DFT results

r2SCAN with HSE06 band edges gives substitutional niobium on the tungsten site (NbW) in Ba1 O9 Te1 W2 (#4) (crystallographic site 2a located at 0.28, 0.52, 0.26) an emission width at 300 K (electron capture at charge 0) of 0.72 eV.
DFT-HSE06 predicts that I5 Rb6 (#12) has a computed band gap of 0.63 eV.
r2SCAN+U predicts that EuHPO4 (P21/c) has a Curie temperature of 3.4 K, a mean field temperature of 11 K, a Curie Weiss temperature of 11 K, a magnon bandwidth of 1.5 meV, a spin wave stiffness of 0.80 meV Å² and an exchange stiffness of 0.03 pJ/m.
r2SCAN with HSE06 band edges predicts that substitutional molybdenum on the vanadium site (Mo_V) in α-Mg₂V₂O₇ (#14) (Wyckoff position 4e (0.36, 0.74, 0.03), at the chemical potential limit most favorable to the defect) (remark: further charges may be stable) has a formation energy with Fermi level at valence band top (charge +1) of -2.51 eV and a formation energy with Fermi level at valence band top (charge 0) of 1.18 eV.
DFT-r2SCAN gives Li4 O6 Os1 Sn1 (#5) a hole mass (at 9° from the normal to the bc plane) of 6.8 m_e, a hole mass (along b) of 9.3 m_e and a hole mass (at 9° from c) of 18 m_e.
r2SCAN+rVV10 and r2SCAN predicts that Ag1 Ba1 La1 Te3 (#63) has a hole polaron mass of 0.66 m_e.
r2SCAN+rVV10 shifted to the HSE06 gap predicts that C17H13ClN4O (P-1) has a Abbe number of 5.5.
DFT-r2SCAN gives Ir-193 Moessbauer spectrometry of Hf2 Ir1 Ta3 (#194) a quadrupole splitting (Ir) of -1.44 mm/s, a field gradient Vzz (Ir) of -9.34 ×10²¹ V/m² and a field gradient's asymmetry (Ir) of 0.00.